DFT results

| Compound | Case | Method | Remark | Isotropic ¹⁷O hyperfine coupling [MHz] | Principal ¹⁷O hyperfine value (smallest in size) [MHz] | Principal ¹⁷O hyperfine value (middle in size) [MHz] | Principal ¹⁷O hyperfine value (largest in size) [MHz] |
|---|---|---|---|---|---|---|---|
| low-density amorphous structure of InGaZnO4 at 5.24 grams per cubic centimetre | O atom (neighbours Ga at 1.84 Å (which has 4 O), Zn at 1.94 Å (4 O), In at 2.05 Å (3 O); 3.66 Å from the defect) at an O vacancy holding one H (charge 0; as H on metal; the missing O was bonded to 2 In and 2 Zn; nearest metals Zn at 1.8 Å, Zn at 2.0 Å, Ga at 3.3 Å, In at 3.3 Å and In at 3.4 Å) | r2SCAN | not checked against measurements; a learned potential made the glass; it may ionize in a larger cell; this form is never the stable one in HSE06 | -77.0 | -61.0 | -61.0 | -109 |